Compound, Space group, System, Method, Remark, Result
stage-1 LiC6, -, "monocrystalline, zero surface specularity, mean over crystallographic orientations", RPBE + a Boltzmann size-effect model, not checked against measurements; its bulk resistivity comes from a calculation that missed its lab check, electrical resistivity at T = 295 K for a square cross-section interconnect line with 5 nm width 75.5 μΩ·cm; electrical resistivity at T = 295 K for a square cross-section interconnect line with 10 nm width 44.2 μΩ·cm; electrical resistivity at T = 295 K for a square cross-section interconnect line with 20 nm width 28.0 μΩ·cm; electrical resistivity at T = 295 K for a square cross-section interconnect line with 50 nm width 17.8 μΩ·cm
B11 TiCu, -, "(101) single crystal, in-plane transport perpendicular to [010], fully diffuse surface scattering (p = 0)", r2SCAN + a Boltzmann size-effect model, not checked against measurements; its bulk resistivity comes from a calculation that missed its lab check, electrical resistivity at T = 295 K for a square cross-section interconnect line with 5 nm width 54.1 μΩ·cm; electrical resistivity at T = 295 K for a square cross-section interconnect line with 10 nm width 38.5 μΩ·cm; electrical resistivity at T = 295 K for a square cross-section interconnect line with 20 nm width 30.8 μΩ·cm
CuAuSn, I4/mmm, "(111) top surface, current in that plane and perpendicular to [1-10], single crystal with fully diffuse surfaces", r2SCAN + a Boltzmann size-effect model, not checked against measurements; its bulk resistivity comes from a calculation that missed its lab check, electrical resistivity at T = 295 K for a square cross-section interconnect line with 5 nm width 40.2 μΩ·cm; electrical resistivity at T = 295 K for a square cross-section interconnect line with 10 nm width 27.8 μΩ·cm; electrical resistivity at T = 295 K for a square cross-section interconnect line with 20 nm width 21.5 μΩ·cm
Ca2Pd3Ge, "R-3m, #166", "(10-10) single crystal, in-plane transport perpendicular to [-12-10], fully diffuse surface scattering (p = 0)", r2SCAN + a Boltzmann size-effect model, not checked against measurements; its bulk resistivity comes from a calculation that missed its lab check, electrical resistivity at T = 295 K for a square cross-section interconnect line with 5 nm width 30.5 μΩ·cm; electrical resistivity at T = 295 K for a square cross-section interconnect line with 10 nm width 19.8 μΩ·cm; electrical resistivity at T = 295 K for a square cross-section interconnect line with 20 nm width 14.2 μΩ·cm